[DFT-LDA] GaMn3 in P6_3/mmc, hexagonal: magnetization M = 0.6 μB/atom [observed: GaMn3 (tetragonal D0_22, I4/mmm): saturation moment per atom = 0.25 μB (approximate value)]
[HSE06@PBE] Li3N in P6/mmm, (10-10) surface, 9.4 Å film: electron affinity χ = 1.8 eV